## PbTi2O6 (lead titanium oxide) (#12)
HSE06, of the electrons alone, at long wavelengths results
n_max − n_min: 0.149
refractive index: 2.359

## Ag2BeSnSe4 (I-4)
HSE06's gap, shifted by Allen-Heine-Cardona theory (r²SCAN) and a learned potential's expansion (of a structure that only it relaxed) results
band gap energy E_g at T = 300 K (phonons calculated with r2SCAN): 1.33 eV